DFT results

At the rev-vdW-DF2 level, the (001) surface of pyrite-type lithium superoxide (7.2 Å thick) (remark: doubtful: it includes the strain energy of another functional's geometry) shows a surface formation energy of 0.14 J/m2. According to hybrid DFT (HSE06), the (11$\bar{2}$0) surface of rhombohedral Au$_{2}$In$_{2}$SnBi (space group R3m) (9.3 Å thick) (remark: doubtful: it includes the strain energy of another functional's geometry) has a surface formation energy of 0.56 J/m2. According to DFT (PBEsol), the (11$\bar{2}$0) surface of hexagonal Hf$_{4}$InC$_{2}$Sb (space group P$\bar{6}$m2) (8.3 Å thick) has a surface formation energy of 2.16 J/m2. At the DFT (r2SCAN) level, the (001) surface of tetragonal Ti$_{6}$CN$_{2}$ (space group P4$_{2}$/mnm) (9.1 Å thick) shows a surface formation energy of 2.88 J/m2.